cesium trifluoromethoxide (space group No. 14)
functional: r2SCAN
formation enthalpy: -2.15 eV atom⁻¹

CeAlSi2(10-13) surface (space group No. 164)
functional: r2SCAN
workfunction: 3.95 eV

Cs2Ni3S4 (space group No. 69)
functional: r2SCAN
bulk elastic modulus: 25 GPa

PbPr2Si2S8 (space group No. 9)
functional: a fit to the RPA's screening (on r2SCAN's bands)
range-separation parameter μ: 1.23 Å⁻¹

Ta3Pd7Au2(116) surface (space group No. 139)
functional: r2SCAN
E_surf: 1.88 J/m2

Cr9FeB6 (space group No. 87)
functional: r2SCAN
ρ_calc: 6.71 g cm⁻³
E_hull (compound itself excluded from the hull): 42 meV atom⁻¹
crystal binding energy relative to isolated atoms: 4.85 eV atom⁻¹
DOS(EF): 0.58 per eV per atom

chalcopyrite BeSiP2
functional: r2SCAN
ρ_calc: 2.46 g cm⁻³
E_hull (compound itself excluded from the hull): -153 meV atom⁻¹
crystal binding energy relative to isolated atoms: 4.27 eV atom⁻¹

ScIn (space group P4/mmm), (101) surface
functional: r2SCAN
E_surf: 1.10 J/m2

cubic lead zirconate
functional: AFQMC on the volume (against r2SCAN)
AFQMC volume correction: -1.3 %

PtSi3P2 (space group P1)
functional: DD-RSH-CAM with spin-orbit coupling
computed excess of the smallest direct bandgap over the fundamental bandgap at the DD-RSH-CAM level: 0.69 eV

α-PbO2-type germanium dioxide
functional: r2SCAN
formation enthalpy: -1.78 eV atom⁻¹
experimental value: GeO2 (phase not stated): formation enthalpy = -128.1 kcal/mol (298 K, apparently amorphous form, combustion calorimetry)

Mg4TeSe2S (space group I-42m)
functional: AFQMC on cohesion (with the RPA's size correction)
AFQMC cohesive energy: 3.545 eV atom⁻¹
correlation fraction of the cohesive energy (E_coh^corr/E_coh): 29 %

Nb5Se4 (space group No. 87)
functional: r2SCAN
magnetization M: 0.00 μB per atom

DyFe6GaGe5 (space group No. 187), double counting: fixed, bands: r2scan, kelvin: 600
functional: r2SCAN+DMFT at 600 K with a fixed double counting, paramagnetic
remark: 4f levels left out; 4f moments left out
band gap of the paramagnetic state from DMFT: 0.0 eV
long-lived local magnetic moment (DMFT): 1.24 Bohr magnetons
DMFT local moment μ_loc (instantaneous): 2.067 Bohr magnetons

BaLa4Cu4FeO13 (space group No. 83)
functional: r2SCAN+rVV10
bulk elastic modulus: 152 GPa

Hg3Bi4Sb2 (space group No. 12)
functional: r2SCAN+rVV10
magnetization M: 0.00 μB per atom